SiO2(101) surface (α-cristobalite) bearing 4.9 OH/nm² as single silanols, reaction O-SiMe3* + O3 → O-SiMe2(OOOMe)* (oxidant's insertion; following O-H* + SiMe3(NMe2) → O-SiMe3* + HNMe2; the grafted Si is bonded to one O of the surface), periodic surface cell, 1.63 nm²
functional: r²SCAN+rVV10
Bader charge of the reacting Si atom at the transition state: 3.00 e
Bader charge of the reacting C atom at the transition state: -0.37 e

a-InGaZnO4 (cooling rate 270 K/ps), O atom (bonded to 1 In and 2 Ga; 3.01 Å from the defect) at an O vacancy holding one H (charge -1; as H on metal; the missing O was bonded to 1 In, 1 Ga and 2 Zn; nearest metals Ga at 1.9 Å, Zn at 2.4 Å, Zn at 2.5 Å, In at 2.9 Å and Ga at 3.4 Å)
functional: DFT-r2SCAN
remark: such values missed their lab check; a learned potential made the glass; it may ionize in a larger cell; metals trap two of the electrons, and in HSE06 such forms are almost never as stable as charge +1
quadrupole coupling C_Q of ¹⁷O: 5.00 MHz
field-gradient asymmetry η: 0.53

the reaction HCOOH* → HCO* + OH* on Mo(321)
functional: RPBE//rev-vdW-DF2
remark: not checked against measurements
reaction energy (each species adsorbed separately): -1.63 eV

CH3C(CH3)CHC(CH3)CH3 adsorbed on Ru(10-11)
functional: rev-vdW-DF2
net Bader charge on the adsorbate: -0.38 e
work function change on adsorption (one adsorbate per 0.93 nm²): -1.28 eV
highest harmonic wavenumber of the adsorbate: 3000 cm-1

the reaction NH2NH* → NHNH* + H* on Rh(111) precovered with 11.9 F per nm², 1.01 nm² cell
functional: r²SCAN+rVV10//rev-vdW-DF2
remark: the same calculation in rev-vdW-DF2 missed its lab check on clean surfaces' barriers; the barrier may be too high, as the path starts above the reactants' lowest state; the slab's lower magnetic state isn't used
activation barrier from the adsorbed reactant: 2.79 eV
reverse activation barrier from the separately adsorbed products: 1.50 eV
energy of the transition state less that on the clean surface, both relative to the gas: 0.95 eV

gaseous SnFCl2, name: dichlorofluorotin
functional: binary-encounter-Bethe (BEB) theory on Hartree-Fock orbitals with an ωB97M-V threshold
remark: not checked against measurements
electron energy at the peak of the ionization cross section: 75 eV

monoclinic HfO2(-111) fluorinated to 18.3 F atoms/nm², surface F atom (bonded to 2 Hf, and to Hf of the adsorbate; 0.7 Å below the adsorbate-free surface's top heavy atom) beside intact adsorbed HfCl4, coverage = 0.76/nm2
functional: r²SCAN ΔSCF on r²SCAN+rVV10 geometries
remark: its lab check passed, but had no case like this; the surface is metastable, as it has a lower form; partly dissociated, with a bond stretched by over 18%; a bond of the surface opens
core-level F 1s binding energy (from the vacuum level of the adsorbate-free surface, calibrated to one measured line): 692.67 eV

Si(100)-(2×1) with F-saturated dimers (1 F on each dimer Si), one impact of a neutral 15 eV Ar atom, incident along the normal, on a line that passes 1.31 Å from Si 2.5 Å below the top and 0.63 Å from Si 3.9 Å below the top, slab at 0 K, at the moment of the greatest force on the projectile
functional: RPBE on r²SCAN geometries
remark: not checked against measurements; one trajectory, not a mean
potential energy (relative to the slab at rest and the projectile far away): 8.52 eV

unsupported (001) thin film of I41/amd anatase TiO2 with a thickness of 6 metal-atom layers, 2×2 cell, with 1 × (O replaced by 2 F) on each face per 57 Å² cell
functional: r²SCAN+rVV10
remark: not checked against measurements
effective coordination number in cation layer 1 (counted from the surface, mean of both faces): 4.5
effective coordination number in cation layer 2 (counted from the surface, mean of both faces): 5.9
effective coordination number in cation layer 3 (counted from the surface, mean of both faces): 6.0